Simulation summary

Formula, Symmetry, System, Functional, Remark, Result
AlCdSbTe, R3m, "Bi at the Te position (Bi_Te), 1-in-7 replacement", DFT-HSE06, doubtful, net spin moment of the cell 0.500 μB; largest spin moment on one atom 0.133 μB
PbMgF₆, R-3, "Bi at the Pb position (Bi_Pb), 1-in-4 replacement", AM05, -, net spin moment of the cell 0.999 μB; largest spin moment on one atom 0.214 μB
Na₂CsSbSe₄, I-42m, "As at the Se position (As_Se), 1-in-16 replacement", PBEsol+D3(BJ), -, net spin moment of the cell 1 μB; largest spin moment on one atom 0.715 μB
zircon-type VLuO₄, I4₁/amd, "P at the O position (P_O), 12.5% P-doped", DFT-r2SCAN, -, net spin moment of the cell 1 μB; largest spin moment on one atom 0.391 μB
ordered InP₀.₅As₀.₅, Pmm2, "neutral In vacancy (V_In) (site 3 of 5), 32 atoms per supercell", PBEsol+SOC, "doubtful: the moment doesn't fit the electron count, so bands are partly filled on this k-mesh", "net spin moment of the cell 0.836 μB; largest spin moment on one atom 0.231 μB; largest orbital moment on one atom, in size 0.008 μB"
V₅K₃O₁₄, P31m, "Ti at the vanadium position (Ti_V) (4-fold site), 1-in-10 replacement", TASK, -, net spin moment of the cell 1 μB; largest spin moment on one atom 0.265 μB
FeOBr, P2/c, "neutral Br interstitial, 24-atom cell", vdW-DF-cx, "doubtful: the cell, or its vacuum, may be too small for this result", net spin moment of the cell 0.014 μB
GeGa₄Se₇, Pc, "As at the Se position (As_Se) (site 2 of 7), 1-in-28 replacement", r2SCAN+D3(BJ), -, net spin moment of the cell 1 μB; largest spin moment on one atom 0.365 μB
ZnSrC₂N₄, P2₁/m, "O at the N position (O_N) (site 2 of 3), 1-in-16 replacement", DFT-PBEsol, -, net spin moment of the cell 1 μB; largest spin moment on one atom 0.183 μB
VPbO₃Cl, Pnma, "neutral O vacancy (Vac_O) (2-fold site), 48 atoms per supercell", DFT-r2SCAN, -, net spin moment of the cell 2 μB; largest spin moment on one atom 0.391 μB
ordered GaTe₀.₅S₀.₅, -, "Sn at the Ga position (Sn_Ga) (next to 1 Ga and 3 Te) in a sheet, 1-in-18 replacement", WC, doubtful, net spin moment of the cell 0.497 μB; largest spin moment on one atom 0.095 μB
AlCo₃Mn₅Nb₃, P3m1, "neutral Al-on-Nb antisite defect (Al_Nb) (next to 3 Al, 6 Co, 6 Mn and 1 Nb), 36 atoms per supercell", DFT-PBEsol, doubtful, net spin moment of the cell 2.73 μB